Simulation summary

r2SCAN ΔSCF on r2SCAN+rVV10 geometries run on (101) surface of α-cristobalite SiO₂ with a single-silanol density of 4.9 nm⁻², Ta atom (in Cl3HTa; bonded to H and 3 Cl, and to 2 O of the surface) of the adsorbed product of the step O-TaCl4* + SiH4 → O-TaHCl3* + SiH3Cl (earlier: TaCl5 binds at O-H and loses Cl as HCl), coverage 0.61 per nm² (remark: not checked against measurements; the product may have lower forms; less sure for a transition metal in a compound) finished: core-level Ta 4f7/2 binding-energy shift (relative to Ta bonded to 5 Cl in gaseous TaCl5) = -1.19 eV, initial-state part of the Ta 4f7/2 shift (relative to Ta bonded to 5 Cl in gaseous TaCl5) = -0.59 eV, final-state (screening) part of the Ta 4f7/2 shift (relative to Ta bonded to 5 Cl in gaseous TaCl5) = -0.60 eV